First-principles data

Sr2Rh2As [C2/c] by r²SCAN → states at the Fermi level 0.15 per eV per atom
Pt4FeCa2Ge3 [#115] by r²SCAN → states at the Fermi level 0.58 per eV per atom
Y6Co2Bi [Immm] by r²SCAN → states at the Fermi level 0.55 per eV per atom
BiNb6Te8 [P-3] by r²SCAN → states at the Fermi level 0.43 per eV per atom
Sc6Te2S [#12] by r²SCAN → states at the Fermi level 0.71 per eV per atom
AlTa [#11] by r²SCAN → states at the Fermi level 0.46 per eV per atom
LaAg2Zn [Fm-3m] by r²SCAN → states at the Fermi level 1.11 per eV per atom
SrPdBi2 [P4/nmm] by r²SCAN+rVV10 → states at the Fermi level 0.52 per eV per atom